Simulation summary

1. amorphous InGaZnO4 of low density (5.24 g/cm³), Zn atom (neighbours O at 1.86, 2.06 and 2.08 Å; H at 1.59 Å; nearest metal In at 2.96 Å; 1.59 Å from the defect) at interstitial H (charge -1; as H on metal; nearest metals Zn at 1.6 Å, Zn at 1.7 Å, In at 3.3 Å, Zn at 3.4 Å and Zn at 3.4 Å): r²SCAN ΔSCF (remark: not checked against measurements; a learned potential made the glass; usually not the lowest form at this charge; without the cell's charged background, about 0.2 eV higher per unit of positive charge) core-electron binding energy shift ΔCEBE of Zn 2p from the Zn mean in the defect-free film 0.01 eV